Simulation summary

According to r²SCAN+U, BaAc2Mn2O7 in I4/mmm has a magnetisation of 0.55 T and a spin polarisation at Fermi level of 100 %.